Simulation summary

BaSrPd<sub>2</sub>As<sub>4</sub> (Amm2) by r2SCAN meta-GGA → spectral reflectance R(λ) at 450 nm 32 %, spectral reflectance R(λ) at 550 nm 46 %, spectral reflectance R(λ) at 633 nm 55 %, spectral reflectance R(λ) at 650 nm 55 %